Computed values

v2-sregTM predicts that Cl substituting for S (site 4 of 4) in Pt5S4Se3Te3 (P1) (1 in 8) has an electronic DOS in a window of about ±0.4 eV centered on the Fermi energy of 0.286 states/eV per atom.
PBEsol gives tetragonal Y$_{4}$ScCu$_{5}$ intermetallic (P4/mmm) a volume per atom of 19.3 Å3/atom.
TASK predicts that a Pb-on-Ga substitution in monoclinic ordered CuGaS$_{1.5}$Te$_{0.5}$ (C2) (substitution level 1/8) (remark: doubtful: the moment doesn't fit the electron count, so bands are partly filled on this k-mesh) has a net magnetic moment of the simulation cell (spin only) of 0.824 Bohr magnetons and a largest atomic spin magnetic moment of 0.072 Bohr magnetons.
PBEsol gives the (111) face of cubic Mg$_{2}$Sc$_{6}$N (magnesium scandium nitride) (Fm-3m) (film 5.2 angstroms in thickness) a calculated bandgap of 0.00 eV.